According to PBEsol+DMFT, Au incorporated on the Fe sublattice (Au_Fe) in L12 FePd₃ (substitution level 1/8) has a largest lasting moment of a d shell in the paramagnet of 2.992 μB and a largest instantaneous moment of a d shell of 3.100 μB. At the PBEsol level, HfTi₂MoN₄ [P-3m1] shows a calculated band gap of 0.00 eV.